According to r2SCAN+rVV10, the (0001) facet of NF₃ in P6₃mc has a surface energy γ of 0.09 J m-2.

At the DFT-r2SCAN level, NiPt(CN)₆ in Fm3̄m shows a formation energy of 0.32 eV per atom.

At the r2SCAN+rVV10 level, stannite Cu₂CdSnS₄ (temperature: 300) shows a lattice thermal conductivity κL in the c direction at room temperature from the phonon BTE with the r2SCAN functional of 5.57 W/m·K.

According to HSE06 with spin-orbit coupling, Tl2O in P63mc has a conduction-band-edge spin splitting calculated with HSE06 of 0.000 meV, an energy gap Eg from the HSE06 hybrid functional with spin–orbit interaction of 1.06 eV, a HSE06 spin splitting at the valence band maximum of 8 meV, a HSE06 k-linear spin-splitting coefficient at the CBM of 0.00 eV Å, an Eg^dir − Eg (HSE06+SOC) of 0.09 eV and a HSE06 VBM valley splitting of 0.000 meV.